DFT results

gas-phase dissociative electron attachment e⁻ + Ta(tBu)F4 → Ta(tBu)F3 + F⁻
functional: r²SCAN-D4//ωB97X-D3(BJ)
remark: not checked against measurements
thermochemical threshold at 0 K: 2.88 eV

gas-phase electron-impact dissociative ionization RuClBr + e⁻ → Cl⁺ + RuBr + 2e⁻
functional: B2GP-PLYP-D3(BJ)//ωB97X-D3(BJ)
remark: not checked against measurements
thermochemical threshold at 0 K: 16.71 eV